{"compound": "ScGaO3", "space_group": "R3c", "system": "+1% biaxial strain in the (0001) plane", "method": "GGA-PBE", "energy relative to the unstrained structure [meV/atom]": 2.338, "⟨σ_∥⟩ (tension positive) [GPa]": 3.641}
{"compound": "zinc-blende cadmium telluride", "system": "+0.5% biaxial strain in the (110) plane", "method": "TPSS", "energy relative to the unstrained structure [meV/atom]": 0.335, "⟨σ_∥⟩ (tension positive) [GPa]": 0.298}
{"compound": "SrMn2BiO6", "space_group": "#107", "system": "-3.6% uniaxial strain along [100], other dimensions held", "method": "MACE-MPA-0 (machine-learned potential)", "energy relative to the unstrained structure [meV/atom]": 12.37, "uniaxial stress σ (positive in tension) [GPa]": -9.388}
{"compound": "CdMgGa4O8", "space_group": "F-43m", "system": "+2% biaxial strain in the (001) plane", "method": "SevenNet-0 (machine-learned potential)", "energy relative to the unstrained structure [meV/atom]": 3.930, "⟨σ_∥⟩ (tension positive) [GPa]": 2.705}
{"compound": "YSc6InN8", "space_group": "#12", "system": "+1.6% uniaxial strain along [001]", "method": "SevenNet-0 (machine-learned potential)", "energy relative to the unstrained structure [meV/atom]": 2.045, "uniaxial stress σ (positive in tension) [GPa]": 3.321}
{"compound": "ZrTiN2I2", "space_group": "Pmm2", "system": "-1.6% uniaxial strain along [100]", "method": "PBE+D3(BJ)", "energy relative to the unstrained structure [meV/atom]": 2.784, "uniaxial stress σ (positive in tension) [GPa]": -2.409}
{"compound": "rutile germanium dioxide", "space_group": "#136", "system": "-3% biaxial strain in the (001) plane", "method": "GGA-PBEsol", "remark": "doubtful: it includes the strain energy of another functional's geometry", "energy relative to the unstrained structure [meV/atom]": 2.098}
{"compound": "Ti2WGe6", "space_group": "#21", "system": "+3% biaxial strain in the (001) plane, other dimensions held", "method": "MACE-MPA-0 (machine-learned potential)", "energy relative to the unstrained structure [meV/atom]": 26.29, "⟨σ_∥⟩ (tension positive) [GPa]": 8.358}
{"compound": "TiBiFe2O6", "space_group": "#146", "system": "-2.25% uniaxial strain along [11-20]", "method": "PET-OMat-S (machine-learned potential)", "energy relative to the unstrained structure [meV/atom]": 2.860, "uniaxial stress σ (positive in tension) [GPa]": -3.339}
{"compound": "TaSbO5", "space_group": "#6", "system": "-4.5% biaxial strain in the (001) plane", "method": "SevenNet-l3i5 (machine-learned potential)", "remark": "doubtful", "energy relative to the unstrained structure [meV/atom]": 60.24, "⟨σ_∥⟩ (tension positive) [GPa]": -13.44}
{"compound": "Mn3IrAl3Sn", "space_group": "#187", "system": "-2.4% biaxial strain in the (0001) plane, other dimensions held", "method": "MACE-MPA-0 (machine-learned potential)", "energy relative to the unstrained structure [meV/atom]": 13.56, "⟨σ_∥⟩ (tension positive) [GPa]": -6.607}
{"compound": "LiBaAs", "space_group": "P-6m2", "system": "+2.4% biaxial strain in the (0001) plane, other dimensions held", "method": "GGA-PBE", "energy relative to the unstrained structure [meV/atom]": 8.467, "⟨σ_∥⟩ (tension positive) [GPa]": 2.009}
{"compound": "Ge4OS3", "space_group": "#6", "system": "-0.8% uniaxial strain along [010]", "method": "LDA", "energy relative to the unstrained structure [meV/atom]": 0.320, "uniaxial stress σ (positive in tension) [GPa]": -0.712}
{"compound": "ordered GaP0.6As0.4", "space_group": "#160", "system": "+0.5% uniaxial strain along [0001]", "method": "GFN1-xTB (tight binding)", "energy relative to the unstrained structure [meV/atom]": 0.192, "uniaxial stress σ (positive in tension) [GPa]": 0.536}
{"compound": "ordered Ba0.5Sr0.5Au5", "space_group": "#191", "system": "-0.8% uniaxial strain along [0001]", "method": "GGA-PBEsol", "remark": "doubtful: the k-mesh, or the interpolation on it, may be too coarse", "energy relative to the unstrained structure [meV/atom]": 0.875, "uniaxial stress σ (positive in tension) [GPa]": -1.048}
{"compound": "yttrium orthoaluminate", "space_group": "#155", "system": "-1% uniaxial strain along [0001]", "method": "SCAN", "energy relative to the unstrained structure [meV/atom]": 0.693, "uniaxial stress σ (positive in tension) [GPa]": -1.697}
{"compound": "VSnSe4", "system": "2D form, -0.5% uniaxial strain in its plane, at right angles to a shortest lattice vector", "method": "SevenNet-l3i5 (machine-learned potential)", "energy relative to the unstrained structure [meV/atom]": 0.116, "in-plane uniaxial stress (+ tensile, − compressive) [N/m]": -0.196}
{"compound": "AgCuAl2", "space_group": "#99", "system": "+3% uniaxial strain along [100]", "method": "PET-OMat-S (machine-learned potential)", "energy relative to the unstrained structure [meV/atom]": 3.750, "uniaxial stress σ (positive in tension) [GPa]": 2.433}
{"compound": "InGaSSe", "space_group": "#156", "system": "+4.5% biaxial strain in the (0001) plane", "method": "PET-OMat-S+D3(BJ) (machine-learned potential)", "energy relative to the unstrained structure [meV/atom]": 28.24, "⟨σ_∥⟩ (tension positive) [GPa]": 3.701}
{"compound": "Mo4IrPt3", "space_group": "Pmm2", "system": "-1.5% biaxial strain in the (001) plane", "method": "PET-MAD-S 1.6 (machine-learned potential)", "energy relative to the unstrained structure [meV/atom]": 11.60, "⟨σ_∥⟩ (tension positive) [GPa]": -8.506}
{"compound": "TiNiAl2", "space_group": "#139", "system": "+1.5% uniaxial strain along [001]", "method": "MACE-MPA-0 (machine-learned potential)", "energy relative to the unstrained structure [meV/atom]": 0.936, "uniaxial stress σ (positive in tension) [GPa]": 1.428}
{"compound": "niobium dioxide", "space_group": "#141", "system": "+1.5% biaxial strain in the (001) plane", "method": "PET-OMat-S (machine-learned potential)", "energy relative to the unstrained structure [meV/atom]": 10.25, "⟨σ_∥⟩ (tension positive) [GPa]": 8.494}
{"compound": "ordered Hf0.5Zr0.5O2", "space_group": "#7", "system": "-1% biaxial strain in the (001) plane", "method": "GGA-PBEsol", "energy relative to the unstrained structure [meV/atom]": 3.482, "⟨σ_∥⟩ (tension positive) [GPa]": -4.855}
{"compound": "In2GeSiO7", "space_group": "#8", "system": "-0.75% biaxial strain in the (001) plane", "method": "PET-MAD-S 1.6+D3(BJ) (machine-learned potential)", "energy relative to the unstrained structure [meV/atom]": 0.738, "⟨σ_∥⟩ (tension positive) [GPa]": -1.258}
{"compound": "Cs2AgSbCl6 double perovskite", "space_group": "Fm-3m", "system": "+2% biaxial strain in the (110) plane, other dimensions held", "method": "PET-OMAD-S+D3(BJ) (machine-learned potential)", "energy relative to the unstrained structure [meV/atom]": 4.941, "⟨σ_∥⟩ (tension positive) [GPa]": 1.314}
{"compound": "orthorhombic perovskite barium titanate", "system": "+1.5% biaxial strain in the (001) plane, other dimensions held", "method": "rigid-ion Morse (force field)", "remark": "doubtful", "energy relative to the unstrained structure [meV/atom]": 6.905, "⟨σ_∥⟩ (tension positive) [GPa]": 5.535}
{"compound": "TaNbC2", "space_group": "P-6m2", "system": "+1.6% biaxial strain in the (0001) plane", "method": "SevenNet-l3i5 (machine-learned potential)", "energy relative to the unstrained structure [meV/atom]": 9.868, "⟨σ_∥⟩ (tension positive) [GPa]": 7.117}
{"compound": "SnGe3Si2N8", "space_group": "Pm", "system": "+3.6% biaxial strain in the (001) plane", "method": "r²SCAN", "energy relative to the unstrained structure [meV/atom]": 25.64, "⟨σ_∥⟩ (tension positive) [GPa]": 9.204}
{"compound": "AsF5", "space_group": "I4/m", "system": "+1.6% biaxial strain in the (001) plane, other dimensions held", "method": "PBE+D3(BJ)", "energy relative to the unstrained structure [meV/atom]": -0.816, "⟨σ_∥⟩ (tension positive) [GPa]": 0.296}
{"compound": "BaCaTi2O6", "space_group": "#99", "system": "+3% biaxial strain in the (001) plane, other dimensions held", "method": "rigid-ion Morse (force field)", "remark": "doubtful: it relaxed to a cell whose proportions differ from the given one's by over 8%", "energy relative to the unstrained structure [meV/atom]": 23.57, "⟨σ_∥⟩ (tension positive) [GPa]": 9.571}
{"compound": "SiGeO4", "space_group": "P21", "system": "+3% biaxial strain in the (001) plane, other dimensions held", "method": "GGA-PBE", "energy relative to the unstrained structure [meV/atom]": 3.642, "⟨σ_∥⟩ (tension positive) [GPa]": 1.283}
{"compound": "ordered Al0.5Ga1.5O3", "space_group": "#146", "system": "+3% biaxial strain in the (0001) plane, other dimensions held", "method": "GFN1-xTB (tight binding)", "energy relative to the unstrained structure [meV/atom]": 19.29, "⟨σ_∥⟩ (tension positive) [GPa]": 9.331}